Computed values

When double perovskite Sr2LuBiO6 is calculated with r²SCAN, the highest polar LO phonon frequency is 641 1/cm.